Calculated properties

Calculations on N_2O≡Si dangling bond near the Si(001)/Si$_{4}$O$_{5}$N$_{2}$ interface (4.1 Å into the amorphous Si4O5N2 from interface 1, total charge 0, reaction: Si-Cl + H2O → Si-OH + HCl) with HISS (remark: one path at one site in one model; an end point may not be fully relaxed; not checked against measurements) yield an energy at the top of the reaction barrier, taking the isolated uncharged passivated site plus H$_{2}$O in vacuum as zero of 0.73 eV and a final-state energy relative to the isolated neutral passivated site and gas-phase H$_{2}$O of -0.11 eV.

Calculations on threefold-coordinated Si with back bonds to one Ge, one O and one Si near the interface of HfO$_{2}$/SiO$_{2}$ on Si-strained Si$_{0.75}$Ge$_{0.25}$(001) (0.6 Å into the Si0.75Ge0.25 from interface 1, the upper (001) face of Si0.75Ge0.25 against SiO2, total charge 0, reaction: among the atoms of Si-Cl + H2O, a step that breaks Si-Cl and O-H and forms Si-O, Hf-Cl and O-H) with DFT-r2SCAN (remark: one path at one site in one model; a more direct path may be much lower; not checked against measurements) yield an energy at the top of the reaction barrier, taking the isolated uncharged passivated site plus H$_{2}$O in vacuum as zero of 2.07 eV.